Computed values

Within r2SCAN+D3(BJ), TiRe2S4Se2 (P3m1) (at a pressure of 4 GPa) is found to have a ΔV/V of -7.178 %.
Within r2SCAN+D3(BJ), C2H9N11O8 (C2/c) (at a pressure of 1.5 GPa) is found to have a ΔV/V of -5.294 %.
Ti5Pt4NiGe5 (R3m) (at 3 GPa) was studied in r²SCAN, where its ΔV/V equals -1.733 %.
Within r²SCAN, VTi2Si3C6 (P3m1) (at a pressure of 2 GPa) is found to have a ΔV/V of -0.982 %.
CS2 (P42/mnm) (at a pressure of 2 GPa) was studied in HSE06+D3, where its ΔV/V equals -24.45 %.
Within r²SCAN, barium aluminum zirconium oxide (BaAl2ZrO6) (R32) (at a pressure of 6 GPa) is found to have a ΔV/V of -3.083 %.
zirconium platinum germanide (ZrPtGe2) (P4/nmm) (at a pressure of 4 GPa) was studied in r²SCAN, where its ΔV/V equals -2.723 %.
MnFeGe (P63/mmc) (at 6 GPa) was studied in GGA-PBEsol, where its ΔV/V equals -2.702 %.